Calculated properties

Crystal	Symmetry	System	Functional	Remark	Result
Pt3 Sc2 Sn1	No. 164	Pb_Sn, 1-in-6 replacement	HSE03	-	density of states within about 0.4 eV of the Fermi level 0.403 states/eV per atom
Mo1 Pd1 Ti2	No. 123	W_Mo, 1-in-8 replacement	optB86b-vdW	-	density of states within about 0.4 eV of the Fermi level 0.770 states/eV per atom
Ga4 Ni3 Y2 Zn1	No. 115	Ni_Y⁰, 30-atom host supercell	HISS	-	density of states within about 0.4 eV of the Fermi level 0.436 states/eV per atom
Mo1 Nb1 Zr1	No. 74	Mo_Zr⁰, 36-atom host supercell	rev-vdW-DF2	-	density of states within about 0.4 eV of the Fermi level 0.980 states/eV per atom
Ag3 La3 Zn8	No. 12	-	optPBE-vdW	-	density of states within about 0.4 eV of the Fermi level 0.591 states/eV per atom
Si15 Sn1	No. 156	Siᵢ⁰, 64-atom host supercell	TM	doubtful: a label or description may not fit the structure that was computed	density of states within about 0.4 eV of the Fermi level 0.104 states/eV per atom
Sn2GeSi	Cm	neutral O interstitial, 24-atom cell	PBEsol	doubtful: the average over energy may be far from the value at the Fermi level itself, and can even change the other way	density of states within about 0.4 eV of the Fermi level 0.067 states/eV per atom
Fe3Ni20B6	Fm-3m	neutral O interstitial, 29-atom cell	PBEsol	-	density of states within about 0.4 eV of the Fermi level 0.842 states/eV per atom; spin polarisation near the Fermi level -13.57 %; net spin moment of the cell 11.3 μB; largest spin moment on one atom 2.882 μB
Hf2 Pd9 Zr1	No. 123	V_Pd⁰ (site 2 of 4), 24-atom host supercell	SOGGA	doubtful: the average over energy may be far from the value at the Fermi level itself, and can even change the other way	density of states within about 0.4 eV of the Fermi level 0.516 states/eV per atom
Mo3 S6 Se2 V1	No. 44	-	r2SCAN+D3(BJ)-ATM	doubtful	density of states within about 0.4 eV of the Fermi level 0.288 states/eV per atom
Al	No. 139	Au_Al, 1-in-36 replacement	M11-L	-	density of states within about 0.4 eV of the Fermi level 0.372 states/eV per atom
Au1 Bi1 Sr1	No. 216	V_Au⁰, 24-atom host supercell	PBEsol	-	density of states within about 0.4 eV of the Fermi level 0.207 states/eV per atom